{"compound": "Ca6AgGa", "space_group": "I4/mmm, #139", "method": "r2SCAN", "remark": "metallic, and in good metals electrons carry most of the heat", "bulk/shear modulus ratio": 1.60, "longitudinal wave velocity [km s⁻¹]": 4.21, "vt [km s⁻¹]": 2.46, "mean sound velocity vm [km s⁻¹]": 2.73, "Debye characteristic temperature [K]": 252, "minimum lattice thermal conductivity [W/m-K]": 0.49}
{"compound": "antimony trioxide", "space_group": "P2_1/c, #14", "method": "r2SCAN", "E_hull [meV per atom]": 18, "crystal binding energy relative to isolated atoms [eV per atom]": 4.11, "calculated density [g/cc]": 5.30, "E_form (SOC) [eV per atom]": -1.374, "lab value": "Sb2O3 (orthorhombic, Pccn): density 5.7 g/cm³ (approximate); Sb2O3 (phase not stated): cohesive energy 4.14 eV per atom (heats of formation); Sb4O6 (solid II): formation enthalpy -1440.6 kJ/mol, or -1.4931 eV/atom (298 K)"}